Calculated properties

gas-phase reaction SbCl₂(SH)⁻ → SbCl₂⁻ + SH by ωB97M-V//ωB97X-D3(BJ) (remark: not checked against measurements; a ground state's spin is unsure) → dissociation energy at 0 K 2.57 eV
amorphous 10:1:1 indium-gallium-zinc oxide, O atom (bonded to 2 In, 1 Ga and 1 Zn at 1.88 to 2.15 Å), quenched, defect-free, sample ID 4 by DFT (r2SCAN) (remark: such values missed their lab check; a learned potential made the glass) → ¹⁷O quadrupolar coupling constant C_Q 2.40 MHz, ηQ 0.50
β-Si3N4 [P63/m], C on Si's site next to P on Si's site, charge 0, spin 1/2, about C1 symmetry, nucleus: Si with 4 N at 1.73 to 1.77 Å, 3.0 Å from the atom with the most spin by hybrid DFT (HSE06) (remark: the isotropic part lacks core polarization) → smallest-magnitude principal value of the ²⁹Si hyperfine tensor -68.9 MHz, ²⁹Si hyperfine parameter A2 (principal values ordered by magnitude) -69.1 MHz, ²⁹Si A-tensor eigenvalue of greatest magnitude -81.0 MHz
Al₃Zr [I4/mmm, tetragonal], point defect Alᵢ, ZrAl3 prototype, tI16 by DFT (r2SCAN) (remark: this method missed its lab check on diffusion in compounds) → activation energy for migration within the ab plane 0.63 eV, basal-plane diffusion activation energy Q, E_f + Em, stoichiometric composition at 300 °C 2.90 eV